With r2SCAN meta-GGA, we obtain for interstitial H next to interstitial O in beta-Ga2O3 (space group C2/m) (net spin 1 μB at charge +2 and 0 μB at charge +1) (remark: the pair isn't bound at some charges; the host also self-traps holes; from an extrapolated curve; such barriers missed their lab check, and real ones can be far lower) a classical barrier for hole capture at charge state +1 (configuration-coordinate diagram) of 0.29 eV and a non-radiative hole-capture barrier by Marcus theory, starting from charge state +1 of 0.30 eV. With DD-r²SCAN, we obtain for an As_N center in wurtzite AlN (net spin 1 μB at charge +1 and 0 μB at charge 0) (remark: from an extrapolated curve; such barriers missed their lab check, and real ones can be far lower) a classical barrier for hole capture at charge state 0 (configuration-coordinate diagram) of 0.37 eV. Calculations on a Cu_Al center in rhombohedral AlLaO3 (net spin 2 μB at charge 0 and 1 μB at charge -1) with DD-r²SCAN (remark: from an extrapolated curve; such barriers missed their lab check, and real ones can be far lower) yield a classical electron-capture energy barrier from the crossing of the configuration-coordinate curves, initial charge 0 of 1.43 eV. Calculations on the (F_O + V_O) complex in alpha-quartz SiO2 (space group P3_221) (net spin 0 μB at charge +3 and 1 μB at charge +2, in a metastable form at charge +3) with HSE06 hybrid DFT (remark: one charge is never the lowest (negative U); the pair isn't bound at some charges; an unsure charge correction; the carrier changes its orbital on the way; one vibration describes it poorly; such barriers missed their lab check, and real ones can be far lower) yield a classical barrier for hole capture at charge state +2 (configuration-coordinate diagram) of 0.31 eV and a non-radiative hole-capture barrier by Marcus theory, starting from charge state +2 of 0.29 eV.